## HfGe2TiO8 (space group Pmm2)
optB88-vdW results
electron effective mass: 0.39 electron masses

## InGa$_2$AlO$_6$ (space group Cm), +1% strain applied along the [010] axis
DFT (LDA) results
electron effective mass: 0.25 electron masses

## MgCd$_2$Se$_2$Te (space group P3m1)
PBE+D3 results
electron effective mass: 0.09 electron masses

## Pb2CuTeO6 (space group I4/m, No. 87), (001) in-plane biaxial strain of +2%
DFT-PBEsol results
remark: doubtful: the gap is so narrow that the bands may be inverted
electron effective mass: 1.17 electron masses

## InScN$_2$ (space group P3m1)
DFT (LDA) results
electron effective mass: 0.22 electron masses

## LuScGaAlO$_6$ (space group Cm)
DFT-PBE results
electron effective mass: 0.42 electron masses

## MgHgBe$_3$S$_5$ (space group R3m)
DFT-PBEsol results
electron effective mass: 0.33 electron masses

## InAlSb$_2$ (space group Cm), under biaxial strain of +1.5% in the (010) plane, other dimensions fixed
DFT-PBEsol results
remark: doubtful: the gap is so narrow that the bands may be inverted
electron effective mass: 0.03 electron masses